Calculated properties

Formula; Case; Functional; Remark; Mean reaction energy, ΔE_rxn, per molecule [eV]; Reaction energy of re-inserting the least stable molecule into the layer [eV]
pristine Mo(110); full inhibitor layer of methanethiol (bound by MeSH → CH3S* + ½ H2), 1.54 nm² cell, 7.8 molecules per nm²; optB88-vdW//r2SCAN+rVV10; "r2SCAN+rVV10 missed its lab check on layers' densities and losses; its electronic state is in doubt"; -2.05; -1.35
pristine Ru(0001); full inhibitor layer of hexamethyldisilazane (bound by SiMe3(NHSiMe3) → Si2C6H18N* + ½ H2), 1.57 nm² cell, 1.9 molecules per nm²; RPBE//r2SCAN+rVV10; r2SCAN+rVV10 missed its lab check on layers' densities and losses; 1.18; 1.33
clean TiN(100) surface; full inhibitor layer of 1-octanethiol (bound by OctSH → C8H17S* + ½ H2), 1.78 nm² cell, 5.6 molecules per nm²; optB88-vdW//r2SCAN+rVV10; "r2SCAN+rVV10 missed its lab check on layers' densities and losses; the layer may not be full"; -1.99; -2.05
non-crystalline HfO2 with an areal fluorine density of 6.7 atoms nm⁻²; full inhibitor layer of (dimethylamino)trimethylsilane (bound by SiMe3(NMe2) + F* → C2H6N* + SiC3H9F), 1.19 nm² cell, 2.5 molecules per nm²; ωB97M-V//r2SCAN+rVV10; "r2SCAN+rVV10 missed its lab check on layers' densities and losses; another form might fill its gaps; one patch of a glass that a learned potential made; the slab has a lower form; this layer may not form"; -0.20; -0.08